[DFT (r2SCAN)] AgCu2PS4(110) slab [#31], AgS termination above CuS: tensile surface stress averaged over directions = -0.4 N/m
[r2SCAN+U] Ba2FeO3F(001) slab [#129], F termination above Ba: tensile surface stress averaged over directions = 0.6 N/m
[r2SCAN+U] manganese chromate(112) slab [#63], O termination above O: tensile surface stress averaged over directions = 0.4 N/m
[DFT (r2SCAN)] CaMgSi [Pnma], (101) surface, ending in CaSi over Ca: tensile surface stress averaged over directions = 0.2 N/m